DFT results

With r2SCAN meta-GGA, we obtain for Ni₃Pt₂ (-121) (P-1, No. 2) a surface energy of 1.79 J/m².

With r2SCAN meta-GGA, we obtain for Rb₂SiS₃ (010) (C2/m, No. 12) a surface energy of 0.19 J/m².

Calculations on Ca₅CdO₆ (10-1) (C2/m, No. 12) with r2SCAN meta-GGA yield a surface energy of 0.78 J/m².

Calculations on U₃Fe₄Ge₄ (011) (Immm, No. 71) with r2SCAN meta-GGA yield a surface energy of 1.31 J/m².

With r2SCAN meta-GGA, we obtain for Pd₄GaSi (011) (Pmc2₁, No. 26) a surface energy of 1.60 J/m².

Calculations on ZrPd₂Zn (001) (Pmmn, No. 59) with r2SCAN meta-GGA yield a surface energy of 1.48 J/m².

Calculations on the (110) surface of C15 YIr2 (Fd-3m) with GGA-PBEsol yield a surface energy of 2.35 J/m².

Calculations on the (001) surface of Ca3WO6 (P21/c) with r2SCAN meta-GGA yield a surface energy of 1.14 J/m².

Calculations on titanium aluminum carbide 312 (10-11) (P6₃/mmc, No. 194) with r2SCAN meta-GGA yield a surface energy of 2.31 J/m².

With r²SCAN+rVV10, we obtain for Y₂Zn₅Si (150) (Cmcm, No. 63) a surface energy of 1.54 J/m².

Calculations on Pd₅Pt₃ (11-20) (R-3m, No. 166) with r2SCAN meta-GGA yield a surface energy of 1.89 J/m².

Calculations on ordered In₀.₁₂₅Ga₁.₈₇₅TeSe₄ (130) (I-4, No. 82) with r2SCAN meta-GGA (remark: may be polar) yield a surface energy of 0.30 J/m².

With r²SCAN+rVV10, we obtain for C49 hafnium disilicide (001) a surface energy of 1.74 J/m².

With r2SCAN meta-GGA, we obtain for calcium thioaluminate (001) (Imma, No. 74) (remark: may be polar) a surface energy of 0.89 J/m².

With r²SCAN+rVV10, we obtain for the (100) surface of In2TeS2 (Cc) (remark: perhaps lowered by a distortion) a surface energy of 0.45 J/m².

With r²SCAN+rVV10, we obtain for In₅Se₈ (110) (F-43m, No. 216) a surface energy of 0.32 J/m².